{"formula": "orthorhombic SnGeO4", "sg": "Cmmm, no. 65", "case": "(001) in-plane biaxial strain of +1%", "xc": "GGA-PBE", "cell length a [Å]": 6.592, "b lattice parameter [Å]": 6.712, "c [Å]": 3.067, "mass density [g/cc]": 6.250, "mean NN distance [Å]": 1.962, "minimum first-shell coordination distance d_min of O [Å]": 1.931}
{"formula": "tetragonal Ta3W2C5 (tantalum tungsten carbide)", "sg": "I4/mmm, no. 139", "case": "at 2 GPa", "xc": "GGA-PBE", "cell length a [Å]": 3.131, "c [Å]": 22.20, "mass density [g/cc]": 14.82, "mean NN distance [Å]": 2.204, "minimum first-shell coordination distance d_min of Ta [Å]": 2.192, "maximum first-shell bond length around tantalum [Å]": 2.256}